Simulation summary

crystal  symmetry  system  theory  remark  formation energy [eV]
Sr2SbSnAs  #2  neutral strontium antisite on the antimony site, 30-atom supercell, referenced to the pure elements  r²SCAN+SOC  doubtful: it includes the strain energy of another functional's geometry  1.28
InAl3N4  #38  neutral aluminum-site vacancy (site 2 of 2), 32-atom supercell, referenced to the pure elements  r2SCAN  -  8.79
Ba3WO5Cl2  #11  neutral copper at an interstitial site, 44-atom supercell, referenced to the pure elements  r2SCAN  -  3.56
BaRuCoO5  #15  neutral oxygen-site vacancy (site 1 of 3), 32-atom supercell, referenced to the pure elements  PBEsol  doubtful  2.72
Sc4Pd3Zn  #123  neutral palladium-site vacancy (next to 5 Pd, 8 Sc and 1 Zn), 32-atom supercell, referenced to the pure elements  PET-OMAD-S (machine-learned potential)  -  2.38
Mg4Y5Ag  #123  neutral magnesium-site vacancy (8-fold site), 40-atom supercell, referenced to the pure elements  PBEsol  -  1.58
Pb6SnSe7  #12  neutral lead antisite on the selenium site (site 1 of 4), 42-atom supercell, referenced to the pure elements  vdW-DF2  doubtful: it includes the strain energy of another functional's geometry  3.28
CrNbCN  #160  neutral nitrogen antisite on the carbon site, 28-atom supercell, referenced to the pure elements  SevenNet-l3i5 (machine-learned potential)  -  -0.88